Computed values

monoclinic Cu₂CdGeSSe₃ in #8, (010)-oriented surface, 16.0 Å film by HSE → electron affinity 4.5 eV
tetragonal ScNb₂Si₂ in #127, neutral niobium-on-scandium antisite (Nb_Sc), 30-atom cell by HSE (remark: doubtful) → near-Fermi-level density of states (DOS, window half-width ≈ 0.4 eV) 0.294 states/eV per atom
BaCaSn in Pnma, (010) surface, 7.9 Å film by HSE → computed lowest direct bandgap 0.364 eV
Sb2Se2Te in R3m, Ge substituting for Sb (next to 6 Se), 1 in 14 by HSE06+D3(BJ) → computed largest spacing between adjacent energy levels near the Fermi level 0.673 eV, computed ε(lowest unoccupied) − ε(highest occupied) 0.000 eV
ZrTi2Te6 in P-31m by vdW-DF3-opt2 → near-Fermi-level density of states (DOS, window half-width ≈ 0.4 eV) 0.502 states/eV per atom
trigonal SrAg₂Te₂ in #164, (101̄1)-oriented surface, 7.1 Å film by r2SCAN+SOC (remark: doubtful: it includes the strain energy of another functional's geometry) → surface energy γ 0.2 J/m^2
tetragonal TaB₂ in #141 by HISS → near-Fermi-level density of states (DOS, window half-width ≈ 0.2 eV) 0.262 states/eV per atom
orthorhombic ordered Sn₀.₁₂₅Ge₀.₂₅Si₀.₆₂₅ in #38 by HSE → computed largest spacing between adjacent energy levels near the Fermi level 0.318 eV, computed ε(lowest unoccupied) − ε(highest occupied) 0.318 eV
tetragonal Ca₂ZnGa₄Al₃ in #115, neutral calcium vacancy (V_Ca), 30-atom cell by r²SCAN → near-Fermi-level density of states (DOS, window half-width ≈ 0.4 eV) 0.241 states/eV per atom
TiV₂Mo, (110) slab, about 9 Å thick by HSE → near-Fermi-level density of states (DOS, window half-width ≈ 0.2 eV) 1.133 states/eV per atom
Al3PAs2 in C2 by MACE-MPA-0 (machine-learned potential) → elastic Debye temperature θ_D 410.0 K
monoclinic AgZn₂GaSe₄ in #6 by r²SCAN → computed ε(lowest unoccupied) − ε(highest occupied) 0.031 eV